First-principles data

optB88-vdW//rev-vdW-DF2 run on COOH on Me-amd-precovered Ru(10-15) (2.4 Me-amd/nm²), 1.69 nm² cell, Me-amd: N,N'-dimethylacetamidinate (remark: the same calculation in rev-vdW-DF2 missed its lab check on clean surfaces; the clean surface's cell may differ in width) finished: ΔE_ads relative to the clean surface (positive = weaker adsorption) = -0.06 eV
optB88-vdW//rev-vdW-DF2 run on HCOO on the (110) surface of molybdenum precovered with 2.9 (CH3)3CN species per nm², 1.75 nm² cell (remark: the same calculation in rev-vdW-DF2 missed its lab check on clean surfaces; the clean surface's cell may differ in width) finished: ΔE_ads relative to the clean surface (positive = weaker adsorption) = 0.14 eV
optB88-vdW//rev-vdW-DF2 run on SiH3CH3 adsorbed on silicon-terminated IrSi(011) (lattice axes b < a < c) with a precoverage of 8.9 Cl per nm², 1.57 nm² cell (remark: the same calculation in rev-vdW-DF2 missed its lab check on clean surfaces; it may split as it lands) finished: ΔE_ads relative to the clean surface (positive = weaker adsorption) = 0.04 eV
rev-vdW-DF2 run on SiH3SiHSiH3 adsorbed on Ru/Si-terminated CsCl-type RuSi(110) precovered with 2.1 tmm per nm², 0.97 nm² cell, tmm: trimethylenemethane (remark: this method missed its lab check on clean surfaces; the surface itself rearranges; a bond is so stretched that an adsorbate may be little more than its pieces; the layer rearranges into a higher form than its reference, and a lower one may exist; an adsorbed state may be short-lived) finished: ΔE_ads relative to the clean surface (positive = weaker adsorption) = 0.48 eV
optB88-vdW//rev-vdW-DF2 run on AlI3(ads) on (Al,Ir)-terminated IrAl(110) with I preadsorbed at 4.9 nm⁻², 1.02 nm² cell (remark: the same calculation in rev-vdW-DF2 missed its lab check on clean surfaces; it may split as it lands) finished: ΔE_ads relative to the clean surface (positive = weaker adsorption) = 2.18 eV
rev-vdW-DF2 run on ScCp2Cl adsorbed on Al/Sc-terminated Al3Sc(111) precovered with 15.3 Al per nm², 2.03 nm² cell (remark: this method missed its lab check on clean surfaces; the surface itself rearranges; the layer rearranges into a higher form than its reference, and a lower one may exist; it binds differently on the clean surface) finished: ΔE_ads relative to the clean surface (positive = weaker adsorption) = -0.29 eV
optB88-vdW//rev-vdW-DF2 run on Al(CH3)2Cl(ads) on RuAl(100) (Al-term., 6.5 CH3/nm² preadsorbed), 1.07 nm² cell (remark: the same calculation in rev-vdW-DF2 missed its lab check on clean surfaces; an adsorbed state may be short-lived; it binds differently on the clean surface) finished: ΔE_ads relative to the clean surface (positive = weaker adsorption) = 1.17 eV
RPBE//rev-vdW-DF2 run on OOH(ads) on O-precovered Ir(111) with an O areal density of 9.7 × 10^14 cm⁻², 1.03 nm² cell (remark: the same calculation in rev-vdW-DF2 missed its lab check on clean surfaces; the layer rearranges into a higher form than its reference, and a lower one may exist; an adsorbed state may be short-lived; the search may have missed a lower arrangement of the layer) finished: ΔE_ads relative to the clean surface (positive = weaker adsorption) = 0.52 eV
rev-vdW-DF2 run on MoO2Br2 on the Si-terminated (110) surface of Mo3Si precovered with 5.9 I/nm², 1.35 nm² cell (remark: this method missed its lab check on clean surfaces; the layer rearranges into a higher form than its reference, and a lower one may exist; it may split as it lands) finished: ΔE_ads relative to the clean surface (positive = weaker adsorption) = 2.67 eV
r2SCAN+rVV10//rev-vdW-DF2 run on SiH4 on the Si-terminated (10-12) surface of TaSi2 precovered with 6.5 I/nm², 1.53 nm² cell (remark: the same calculation in rev-vdW-DF2 missed its lab check on clean surfaces; the surface itself rearranges; an adsorbed state may be short-lived; the search may have missed a lower arrangement of the layer; the clean surface was searched harder than the layer; it binds differently on the clean surface) finished: ΔE_ads relative to the clean surface (positive = weaker adsorption) = 0.65 eV
rev-vdW-DF2 run on SiCl4 adsorbed on Si-terminated C54-TiSi2(111) precovered with 1.7 C6H6 per nm², 1.82 nm² cell (remark: this method missed its lab check on clean surfaces; the clean surface's cell may differ in width) finished: ΔE_ads relative to the clean surface (positive = weaker adsorption) = -0.13 eV
r2SCAN+rVV10//rev-vdW-DF2 run on Co(acac)3 adsorbed on Si-terminated CoSi2(111) precovered with 4.0 CH3 per nm², 1.49 nm² cell, acac: acetylacetonate (remark: the same calculation in rev-vdW-DF2 missed its lab check on clean surfaces; it binds differently on the clean surface) finished: ΔE_ads relative to the clean surface (positive = weaker adsorption) = 0.44 eV